Computed values

| compound | case | functional | remark | relative energy of the transition state, referenced to the neutral passivated site and a GaAs VBM hole [eV] |
|---|---|---|---|---|
| an As dangling bond (backed by two Ga and one Al) near the interface of Al2O3 on As-terminated GaAs(001) | 1.0 Å into the GaAs from interface 2, the lower As-terminated (001) face of GaAs against Al2O3, total charge +1, reaction: among the atoms of As-H, a step that breaks As-H and forms As-H and As-As | HSE06 | one path at one site in one model; a more direct path may be much lower; not checked against measurements | 0.92 |